Computed values

When planar-constrained hexagonal h-GaN with 8.33% of the cations replaced by Ca and 8.33% by Si (wz (0001) in-plane lattice, ε∥ = +2%, 1 SQS, Ga40Ca4Si4N48) is calculated with r2SCAN+rVV10, the effective coordination number around N is 3.2 and the average bond length of N is 1.891 Å.
When the SiBr2I adsorbate on a Mo/Si-terminated (110) slab of tetragonal MoSi2 is calculated with rev-vdW-DF2, the minimum bond length from adsorbed-species bromine to surface molybdenum is 2.72 Å, the minimum bond length from adsorbed-species silicon to surface molybdenum is 2.47 Å, the nearest-neighbor distance from adsorbate Si to surface Si is 2.79 Å, the minimum bond length from adsorbed-species iodine to surface molybdenum is 2.88 Å, the maximum Br-Si bond length within the adsorbate is 2.58 Å and the Si-I bond length of the adsorbed species is 2.83 Å.
When the gas-phase dissociative ionization e⁻ + Co(NMe2) → Co + NMe2⁺ (rearranged) + 2 e⁻ is calculated with CCSD(T)//ωB97X-D3(BJ) (remark: not checked against measurements; a ground state's spin is unsure), the thermodynamic threshold energy at 0 K is 8.36 eV.
We ran DFT-HSE06 on an O atom (bonded to 3 Al at 1.77 to 1.85 Å; 3.2 Å from the defect's centre; 3.5 Å into the amorphous Al2O3 from the interface) at an O vacancy (charge +2; 1.2 Å into the amorphous Al2O3 from the interface) in a stack of amorphous Al2O3 on amorphous InGa3Zn2O8 (remark: one small model of the interface; includes a wider rearrangement of the stack; atoms move off their sites) and found that its IAO partial charge on O in the ground state is -0.89 e.
When the (Fe_i + Ga_Si) complex in diamond cubic elemental silicon (lowest-energy configuration for each charge state) is calculated with DFT-HSE06, the formation energy relative to the unstrained crystal at -1.5% hydrostatic volume strain, defect charge 0 is 74 meV, the formation energy relative to the unstrained crystal at +1.5% hydrostatic volume strain, defect charge 0 is -72 meV, the formation energy shift for q = 0 under -2% in-plane biaxial strain on (001), energetically preferred orientation is 120 meV, the formation energy shift for q = 0 under +2% in-plane biaxial strain on (001), energetically preferred orientation is -125 meV, the change in defect formation energy at -1% strain under uniaxial stress along [110] for charge state 0, most favorable orientation is 22 meV and the change in defect formation energy at +1% strain under uniaxial stress along [110] for charge state 0, most favorable orientation is -35 meV.
When α-Al2O3(1-102) (initially bare) after replacement of 0.8 O/nm² with 2 Br per O (surface area of 1.22 nm² per cell) is calculated with rev-vdW-DF2//r2SCAN+rVV10, the vacuum level shift relative to the unmodified surface, referenced to the electrostatic potential deep in the slab is 0.84 eV.
When an O vacancy near the interface of HfO2 on GaN(0001) (3.3 Å into the amorphous HfO2 from interface 1, the Ga face, (0001), of GaN against HfO2, at a site bonded to 4 Hf) is calculated with DFT-HSE06 (remark: one site in one model; this method missed its lab check), the one third of the trace of the 177Hf hyperfine tensor A, atom with the most spin, charge state +1 is 67.7 MHz.
We ran DFT-r2SCAN on an O atom (bonded to 2 In and 2 Ga; 2.82 Å from the defect) at interstitial H (charge +1; as a hydroxyl; nearest metals Zn at 2.2 Å, In at 2.4 Å, In at 2.6 Å, Ga at 2.6 Å and In at 2.9 Å) in amorphous InGaZnO_x (In/Ga/Zn molar ratio 3/1/1) (remark: such values missed their lab check; a learned potential made the glass) and found that its oxygen-17 quadrupolar coupling C_Q is -1.80 MHz and its EFG asymmetry parameter η is 0.44.
We ran r2SCAN on HSE06 geometries on the point defect Mn_Si in 3C-carborundum (space group F-43m, cubic) (3C polytype, charge +1, spin 1, about Td symmetry, nucleus: C with 3 Si at 1.91 Å and 1 Mn at 1.92 Å, 1.92 Å from the atom with the most spin, mean of 4 alike) (remark: may be spin-contaminated; in a test radical the isotropic part was over 25% off the all-electron value) and found that its isotropic ¹³C hyperfine coupling constant is -20.3 MHz and its ¹³C anisotropic hyperfine parameter b (A∥ = a + 2b) is -3.03 MHz.
We ran DFT (LDA) on an antiparallel bilayer of Sb2Te3 in AbCaB CbAcB stacking (sites lettered from the bottom, anions in capitals) (remark: not checked against measurements) and found that its VBM relative to the vacuum level above is -4.806 eV and its conduction band minimum relative to the top vacuum level is -4.430 eV.
When AlSb:Si (F-43m, N_Si = 5.4×10²⁰ cm⁻³, 3.12% of Sb sites) (periodically repeated neutral impurity, at the pure host's r2SCAN+rVV10 lattice constants, SOC not included) is calculated with TASK on r2SCAN geometries (remark: not checked against measurements), the EV − EF (undoped host with the same number of holes in jellium) is 0.181 eV.
We ran r2SCAN+rVV10 on r2SCAN geometries on Sr_i in amorphous La2O3 (q = +2, EF = Eg/2 above the VBM, average of the lowest-energy sites of all cells) (remark: not checked against measurements; a learned potential made the glass; the glass settled further in some cells) and found that its heat of solution relative to bulk Sr is -5.08 eV and its dissolution energy with respect to a free Sr atom is -7.06 eV.
When the reactant adduct in the vapor-phase protolysis step BBr3 + CH3SH → BBr2SCH3 + HBr (total electron spin 0) is calculated with PBE0-D3(BJ)//ωB97X-D3(BJ) (remark: not checked against measurements), the H_rel (298 K, separated reactants as zero) is -58.3 kJ mol⁻¹.
When the (W_Hf + Al_Zr) complex in ordered Hf0.5Zr0.5O2 (space group Pc, monoclinic) (ferroelectric orthorhombic phase with alternating (001) planes of Hf and Zr, q = +1) is calculated with DFT-r2SCAN (remark: such values missed their lab check), the initial-state O 1s core-level binding energy shift relative to the pristine crystal for an atom 3.9 Å from the defect center (higher value of 2 inequivalent site types at that distance) is 0.65 eV.
When the gas-phase ion-pair formation e⁻ + Ti(MeCp)H3 → Ti(MeCp)H2⁺ (rearranged) + H⁻ + e⁻ is calculated with B2GP-PLYP-D3(BJ)//ωB97X-D3(BJ) (remark: not checked against measurements), the thermodynamic threshold energy at 0 K is 8.22 eV.
When an O atom (bonded to 2 Ga and 1 Zn at 1.81 to 1.95 Å) (the lower in coupling of 2 such) in amorphous Ga-Zn oxide (Ga:Zn = 1:1) (defect-free, quenched sample 7) is calculated with LAK on r2SCAN geometries (remark: such values missed their lab check; a learned potential made the glass), the oxygen-17 quadrupolar coupling C_Q is 3.96 MHz.
When a Zn atom (bonded to 4 O; 1.85 Å from the defect) at an O vacancy (charge 0; the missing O was bonded to 1 Ga and 3 Zn; nearest metals Ga at 1.4 Å, Zn at 1.7 Å, Zn at 1.8 Å, Zn at 2.5 Å and Zn at 3.5 Å) in amorphous InGaZnO_x (In/Ga/Zn molar ratio 1/3/6) is calculated with DFT-r2SCAN (remark: not checked against measurements; a learned potential made the glass; with the core hole its sign may differ), the Zn 1s binding energy shift without final-state effects, relative to the Zn average in the defect-free film is 0.74 eV and the initial-state Zn 1s core-level binding energy shift relative to the same atom in the defect-free structure is 0.51 eV.
When Ga on Mg's site in MgO (space group Fm-3m) (net spin 0 μB at charge +1 and 1 μB at charge 0) is calculated with DD-r2SCAN + one-dimensional multiphonon theory with HSE06 coupling (remark: one charge is never the lowest (negative U); from an extrapolated curve; near or past the s-wave limit, so it only shows fast capture; such values missed their lab check badly, and real capture can be far faster), the direct multiphonon electron capture cross-section at 300 K, charge state +1 is 2.3e-12 cm².
When Rh(acac)(cod) adsorbed on Rh(211) precovered with 5.6 CH3 per nm² (1.78 nm² cell, acac: acetylacetonate, cod: 1,5-cyclooctadiene) is calculated with optB88-vdW//rev-vdW-DF2 (remark: the same calculation in rev-vdW-DF2 missed its lab check on clean surfaces), the surface binding energy of the adsorbate, Eb (negative if bound) is -1.11 eV and the change in adsorption energy relative to the clean surface (positive = weaker binding) is 2.34 eV.
When Be-vacancy-assisted migration of Be-site Ti in wurtzite beryllium monoxide (space group P6_3mc, hexagonal) (path: the lowest for long-range travel within one plane, charge 0) is calculated with DFT-r2SCAN (remark: not checked against measurements), the migration energy is 2.38 eV.
When an O atom (bonded to 1 In and 2 Ga; 2.74 Å from the defect) at an O vacancy with one H 2.3 Å away (charge -1; as H on metal; the missing O was bonded to 1 In, 2 Ga and 1 Zn; the metals nearest to the vacant site are Ga at 1.6 Å, In at 1.7 Å, Ga at 2.5 Å, Zn at 2.6 Å and In at 3.7 Å) in amorphous InGaZnO_x (In/Ga/Zn molar ratio 1/2/1) is calculated with DFT-r2SCAN (remark: such values missed their lab check; a learned potential made the glass; metals trap two of the electrons, and in HSE06 such forms are almost never as stable as charge +1), the oxygen-17 quadrupolar coupling C_Q is 4.92 MHz and the EFG asymmetry parameter η is 0.58.
When an O atom (bonded to 3 Ga at 1.83 to 1.90 Å) in amorphous Ga-Zn oxide (Ga:Zn = 5:1) (defect-free, quenched sample 8) is calculated with r2SCAN with semicore states (remark: such values missed their lab check; a learned potential made the glass), the oxygen-17 quadrupolar coupling C_Q is 4.36 MHz.
We ran RPBE on r2SCAN geometries on Cr diffusion via vacancies in cubic ScAl (space group Pm-3m, cubic) (on the Al sublattice, in a pair with one Al vacancy) and found that its μ(Cr) at the transition state is 2.85 μB.
We ran r2SCAN-D4/SMD//B3LYP-D4 with 12 explicit outer waters on the aqueous-phase process [Bi(SO4)(H2O)6]⁺ + H2O → [Bi(SO4)(OH)(H2O)6] + H⁺ (ligand, in any protonation state: sulfate) (remark: the same calculation in ωB97M-V/SMD missed its lab check; the method's mean absolute error on like measurements is 2.6 log units) and found that its pK_a at 25 °C is 0.8.